Task: estimate the PBEsol (partly with r2SCAN force constants) + T-matrix and Boltzmann transport result for a Cr_i center in Ge (charge +1, 5 unpaired electrons, no free-carrier scattering) (remark: the same calculation in r2SCAN missed its lab check on dopants that give free carriers; leaves out scattering by the defect's spin or reorientation; the host's gap nearly or wholly closes in this functional; rough, as an atom is too loosely held to be harmonic; sensitive to a small gap between the defect's levels).
Answer: phonon thermal conductivity at 300 K and a defect density of 1 × 10¹⁷ cm⁻³ 49.7 W/m-K, k_L (300 K, defect conc. 1e18 cm⁻³) 48.3 W/m-K, phonon thermal conductivity at 300 K and a defect density of 1 × 10¹⁹ cm⁻³ 42.3 W/m-K, κ_ph (T = 300 K, N_def = 1 × 10²⁰ cm⁻³) 26.9 W/m-K and κ_ph (T = 300 K, n_def = 1 × 10²¹ cm⁻³) 10.7 W/m-K

Q: What does r2SCAN + T-matrix and Boltzmann transport give for interstitial Cu in AlSb (F-43m) (charge +1, no free-carrier scattering) (remark: this method missed its lab check on dopants that give free carriers; the defect's scattering is probably a little low)?
A: The phonon thermal conductivity at 300 K and a defect density of 1 × 10¹⁷ cm⁻³ is 62.7 W/m-K, the k_L (300 K, defect conc. 1e18 cm⁻³) is 61.6 W/m-K, the phonon thermal conductivity at 300 K and a defect density of 1 × 10¹⁹ cm⁻³ is 53.8 W/m-K, the κ_ph (T = 300 K, N_def = 1 × 10²⁰ cm⁻³) is 30.4 W/m-K and the κ_ph (T = 300 K, n_def = 1 × 10²¹ cm⁻³) is 11.9 W/m-K.

Q: What does PBEsol (partly with r2SCAN force constants) + T-matrix and Boltzmann transport give for a Pd_Zn center in ZnO (charge +1, 3 unpaired electrons, no free-carrier scattering, 1e20 defects/cm³, averaged over directions) (remark: the same calculation in r2SCAN missed its lab check on dopants that give free carriers; the defect's scattering is probably a little low; leaves out scattering by the defect's spin or reorientation)?
A: The κ_L (300 K, defect IFC perturbation only) is 34.1 W/m-K.

Task: estimate the r2SCAN + T-matrix and Boltzmann transport result for a Mn_i center in 3C-SiC (charge +1, no free-carrier scattering) (remark: this method missed its lab check on dopants that give free carriers; the defect's scattering is probably a little low; may not be converged in the phonon mesh).
Answer: phonon thermal conductivity at 300 K and a defect density of 1 × 10¹⁷ cm⁻³ 504 W/m-K, k_L (300 K, defect conc. 1e18 cm⁻³) 497 W/m-K, phonon thermal conductivity at 300 K and a defect density of 1 × 10¹⁹ cm⁻³ 439 W/m-K, κ_ph (T = 300 K, N_def = 1 × 10²⁰ cm⁻³) 259 W/m-K and κ_ph (T = 300 K, n_def = 1 × 10²¹ cm⁻³) 104 W/m-K

Task: estimate the r2SCAN + T-matrix and Boltzmann transport result for a C_N center in AlN (charge +5, C relaxed off the site, like an interstitial beside a vacancy, no free-carrier scattering, 1e20 defects/cm³, averaged over directions) (remark: this method missed its lab check on dopants that give free carriers).
Answer: κ_L (300 K, defect mass perturbation only) 343 W/m-K

Q: What does r2SCAN + T-matrix and Boltzmann transport give for a Zn_Ga center in alpha-Ga2O3 (R-3c) (charge +1, 2 unpaired electrons, no free-carrier scattering, 1e20 defects/cm³, averaged over directions) (remark: this method missed its lab check on dopants that give free carriers; the defect's scattering is probably a little low; leaves out scattering by the defect's spin or reorientation; the change in the bonds probably reaches beyond the atoms calculated; sensitive to a small gap between the defect's levels)?
A: The κ_lat at 300 K with boundary scattering (L = 20 nm) is 5.59 W/m-K, the κ_lat at 300 K with boundary scattering (L = 100 nm) is 8.59 W/m-K and the κ_lat at 300 K with boundary scattering (L = 1000 nm) is 12.7 W/m-K.

Q: What does r2SCAN + T-matrix and Boltzmann transport give for a Ta_In center in InN (charge +2, no free-carrier scattering, 1e20 defects/cm³, averaged over directions) (remark: this method missed its lab check on dopants that give free carriers; the defect's scattering is probably a little low)?
A: The κ_L (300 K, defect IFC perturbation only) is 71.2 W/m-K.

Q: What does r2SCAN + T-matrix and Boltzmann transport give for As on O's site in monoclinic HfO2 (P21/c) (threefold O site, charge +1, As relaxed off the site, like an interstitial beside a vacancy, no free-carrier scattering, 1e20 defects/cm³, averaged over directions) (remark: this method missed its lab check on dopants that give free carriers; the host's anharmonic force constants fit less well than usual)?
A: The κ_L (300 K, defect mass perturbation only) is 12.5 W/m-K.

Q: What does r2SCAN + T-matrix and Boltzmann transport give for a F_O center in ZnInGaO4 (R3m) (ordered model, (1 Ga + 3 Zn)-coordinated O site, charge +1, no free-carrier scattering, 1e20 defects/cm³) (remark: this method missed its lab check on dopants that give free carriers; the defect's scattering is probably a little low; the real, disordered material conducts heat much less well)?
A: The lattice thermal conductivity along the c axis at 300 K is 15.2 W/m-K.

Task: estimate the PBEsol (partly with r2SCAN force constants) + T-matrix and Boltzmann transport result for a C_O center in monoclinic ZrO2 (P2_1/c) (threefold O site, charge -2, no free-carrier scattering, 1e20 defects/cm³, averaged over directions) (remark: the same calculation in r2SCAN missed its lab check on dopants that give free carriers; the defect's scattering is probably a little low; the host's anharmonic force constants fit less well than usual).
Answer: κ_lat at 300 K with boundary scattering (L = 20 nm) 4.67 W/m-K, κ_lat at 300 K with boundary scattering (L = 100 nm) 6.66 W/m-K and κ_lat at 300 K with boundary scattering (L = 1000 nm) 8.65 W/m-K

Task: estimate the r2SCAN + T-matrix and Boltzmann transport result for a Sr_In center in InP (charge -1, no free-carrier scattering, 1e20 defects/cm³) (remark: this method missed its lab check on dopants that give free carriers).
Answer: κ_L (300 K, defect mass perturbation only) 54.1 W/m-K

Task: estimate the r2SCAN + T-matrix and Boltzmann transport result for an As_Si center in beta-Si3N4 (P6_3/m) (charge -3, As relaxed off the site, like an interstitial beside a vacancy, no free-carrier scattering, 1e20 defects/cm³) (remark: this method missed its lab check on dopants that give free carriers; the defect's scattering is probably a little low; this method makes the pure crystal's conductivity far too high).
Answer: lattice thermal conductivity perpendicular to the c axis at 300 K 52.4 W/m-K and lattice thermal conductivity along the c axis at 300 K 83.0 W/m-K